Simulation summary

* Mo(110) (clean surface), surface Mo atom (bonded to 10 Mo, and to C of the adsorbate; 0.1 Å above the adsorbate-free surface's top heavy atom) beside intact adsorbed COS, adsorbed at an areal density of 0.89/nm²: PBEsol ΔSCF on r²SCAN+rVV10 geometries (remark: its lab check passed, but had no case like this; partly dissociated, with a bond stretched by over 18%; at best metastable, as a reacted form is lower) Mo 3d5/2 core-level binding energy (CLBE, Fermi-level reference, aligned to one measured peak) 227.72 eV, XPS chemical shift of Mo 3d5/2 from the substrate component -0.18 eV